First-principles data

Within PBEsol+DMFT, VP2 (C2/m) (-1.6% uniaxial strain along [001]) is found to have a largest screened d-shell local moment in the paramagnetic phase of 0.043 Bohr magnetons, a largest instantaneous d-shell moment m_inst of 1.782 Bohr magnetons and a QP mass enhancement of 1.146. LaCo2B2 (I4/mmm) was studied in PBEsol+DMFT, where its largest screened d-shell local moment in the paramagnetic phase equals 0.045 Bohr magnetons, its largest instantaneous d-shell moment m_inst equals 1.416 Bohr magnetons and its QP mass enhancement equals 1.149. O1-NiO2 (P-3m1) was studied in PBEsol+DMFT, where its largest screened d-shell local moment in the paramagnetic phase equals 0.000 Bohr magnetons and its largest instantaneous d-shell moment m_inst equals 1.198 Bohr magnetons. tetragonal Rh2PtAl (P4/mmm) was studied in PBEsol+DMFT, where its largest screened d-shell local moment in the paramagnetic phase equals 0.079 Bohr magnetons, its largest instantaneous d-shell moment m_inst equals 1.221 Bohr magnetons and its QP mass enhancement equals 1.117. Within PBEsol+DMFT, YRhPtZn (F-43m) is found to have a largest screened d-shell local moment in the paramagnetic phase of 0.085 Bohr magnetons, a largest instantaneous d-shell moment m_inst of 1.119 Bohr magnetons and a QP mass enhancement of 1.073. Within PBEsol+DMFT, rhombohedral Ba2LaRuO6 (R-3) (remark: not the ground state) is found to have a largest screened d-shell local moment in the paramagnetic phase of 2.394 Bohr magnetons and a largest instantaneous d-shell moment m_inst of 2.704 Bohr magnetons. monoclinic Fe3Pt6Mn2Ni (C2/m) was studied in PBEsol+DMFT (remark: not the ground state), where its largest screened d-shell local moment in the paramagnetic phase equals 3.781 Bohr magnetons and its largest instantaneous d-shell moment m_inst equals 3.912 Bohr magnetons. TaAgNiCu (I-4m2) (on the lattice of TaRhNiCu) was studied in PBEsol+DMFT, where its largest screened d-shell local moment in the paramagnetic phase equals 0.130 Bohr magnetons, its largest instantaneous d-shell moment m_inst equals 1.024 Bohr magnetons and its QP mass enhancement equals 1.130. trigonal Ru3AgNi2 (P3m1) was studied in PBEsol+DMFT, where its largest screened d-shell local moment in the paramagnetic phase equals 0.391 Bohr magnetons, its largest instantaneous d-shell moment m_inst equals 1.577 Bohr magnetons and its QP mass enhancement equals 1.851. Within PBEsol+DMFT, CrIr3 (Pm-3m) is found to have a largest screened d-shell local moment in the paramagnetic phase of 1.065 Bohr magnetons, a largest instantaneous d-shell moment m_inst of 2.302 Bohr magnetons and a QP mass enhancement of 1.777. Within PBEsol+DMFT, hexagonal WRh3 (P63/mmc) is found to have a largest screened d-shell local moment in the paramagnetic phase of 0.079 Bohr magnetons, a largest instantaneous d-shell moment m_inst of 1.277 Bohr magnetons and a QP mass enhancement of 1.145. hexagonal V6Ge2P (P-62m) was studied in PBEsol+DMFT, where its largest screened d-shell local moment in the paramagnetic phase equals 0.316 Bohr magnetons, its largest instantaneous d-shell moment m_inst equals 1.892 Bohr magnetons and its QP mass enhancement equals 1.319. Within PBEsol+DMFT, tetragonal CrRu2 (I4/mmm) is found to have a largest screened d-shell local moment in the paramagnetic phase of 0.491 Bohr magnetons, a largest instantaneous d-shell moment m_inst of 2.101 Bohr magnetons and a QP mass enhancement of 1.341. Within PBEsol+DMFT, cubic Fe3Ge (Pm-3m) is found to have a largest screened d-shell local moment in the paramagnetic phase of 1.760 Bohr magnetons, a largest instantaneous d-shell moment m_inst of 2.313 Bohr magnetons and a QP mass enhancement of 4.707. Within PBEsol+DMFT, tetragonal Co2IrZn (P4/mmm) is found to have a largest screened d-shell local moment in the paramagnetic phase of 1.272 Bohr magnetons, a largest instantaneous d-shell moment m_inst of 1.750 Bohr magnetons and a QP mass enhancement of 3.538. Within PBEsol+DMFT, orthorhombic ZrNb3C4 (Cmmm) is found to have a largest screened d-shell local moment in the paramagnetic phase of 0.056 Bohr magnetons, a largest instantaneous d-shell moment m_inst of 1.653 Bohr magnetons and a QP mass enhancement of 1.049. Within PBEsol+DMFT, tetragonal La2NiP2 (I4/mmm) (+3% biaxial strain in the (100) plane) is found to have a largest screened d-shell local moment in the paramagnetic phase of 0.253 Bohr magnetons, a largest instantaneous d-shell moment m_inst of 0.986 Bohr magnetons and a QP mass enhancement of 1.351. B19 TiPt was studied in PBEsol+DMFT, where its largest screened d-shell local moment in the paramagnetic phase equals 0.221 Bohr magnetons, its largest instantaneous d-shell moment m_inst equals 1.615 Bohr magnetons and its QP mass enhancement equals 1.204. monoclinic TiPtS2Se2 (C2/m) was studied in PBEsol+DMFT, where its largest screened d-shell local moment in the paramagnetic phase equals 0.000 Bohr magnetons and its largest instantaneous d-shell moment m_inst equals 1.437 Bohr magnetons. Within PBEsol+DMFT, orthorhombic CoAu5 (Cmmm) (remark: not the ground state) is found to have a largest screened d-shell local moment in the paramagnetic phase of 1.876 Bohr magnetons and a largest instantaneous d-shell moment m_inst of 1.956 Bohr magnetons. Within PBEsol+DMFT, tetragonal PtTiCuAl (P42/mmc) is found to have a largest screened d-shell local moment in the paramagnetic phase of 0.588 Bohr magnetons, a largest instantaneous d-shell moment m_inst of 1.716 Bohr magnetons and a QP mass enhancement of 1.685. tetragonal Ru4Zn2AlGe (P4/mmm) was studied in PBEsol+DMFT, where its largest screened d-shell local moment in the paramagnetic phase equals 0.206 Bohr magnetons, its largest instantaneous d-shell moment m_inst equals 1.443 Bohr magnetons and its QP mass enhancement equals 1.268. Within PBEsol+DMFT, rhombohedral Au3VSSe3 (R3m) is found to have a largest screened d-shell local moment in the paramagnetic phase of 0.116 Bohr magnetons and a largest instantaneous d-shell moment m_inst of 1.782 Bohr magnetons. cubic LuNi4Al (F-43m) was studied in PBEsol+DMFT, where its largest screened d-shell local moment in the paramagnetic phase equals 0.082 Bohr magnetons, its largest instantaneous d-shell moment m_inst equals 1.018 Bohr magnetons and its QP mass enhancement equals 1.424. PdSe2F (C2221) was studied in PBEsol+DMFT, where its largest screened d-shell local moment in the paramagnetic phase equals 0.107 Bohr magnetons, its largest instantaneous d-shell moment m_inst equals 0.943 Bohr magnetons and its QP mass enhancement equals 1.120. Within PBEsol+DMFT, tetragonal FePdAl2 (P4/mmm) is found to have a largest screened d-shell local moment in the paramagnetic phase of 0.127 Bohr magnetons, a largest instantaneous d-shell moment m_inst of 1.593 Bohr magnetons and a QP mass enhancement of 1.190. MnCo2Ga3 (P4/mmm) (-3.6% biaxial strain in the (110) plane, other dimensions held) was studied in PBEsol+DMFT, where its largest screened d-shell local moment in the paramagnetic phase equals 2.313 Bohr magnetons and its largest instantaneous d-shell moment m_inst equals 2.811 Bohr magnetons. Within PBEsol+DMFT, rhombohedral BaPd4O8 (R-3m) (remark: doubtful: differences from other cells or methods may come from unequal k-meshes, smearings or other settings) is found to have a largest screened d-shell local moment in the paramagnetic phase of 1.429 Bohr magnetons and a largest instantaneous d-shell moment m_inst of 1.576 Bohr magnetons. cubic Laves phase LaRh2 was studied in PBEsol+DMFT, where its largest screened d-shell local moment in the paramagnetic phase equals 0.051 Bohr magnetons, its largest instantaneous d-shell moment m_inst equals 1.250 Bohr magnetons and its QP mass enhancement equals 1.144. tetragonal CrW3Sb8 (P422) was studied in PBEsol+DMFT (remark: not the ground state), where its largest screened d-shell local moment in the paramagnetic phase equals 3.496 Bohr magnetons and its largest instantaneous d-shell moment m_inst equals 3.733 Bohr magnetons. rhombohedral CsNbBr6 (R-3m) (on the lattice of CsNbCl6) was studied in PBEsol+DMFT, where its largest screened d-shell local moment in the paramagnetic phase equals 0.012 Bohr magnetons and its largest instantaneous d-shell moment m_inst equals 1.583 Bohr magnetons. Within PBEsol+DMFT, monoclinic Fe2RhAu (C2/m) is found to have a largest screened d-shell local moment in the paramagnetic phase of 2.672 Bohr magnetons and a largest instantaneous d-shell moment m_inst of 2.860 Bohr magnetons.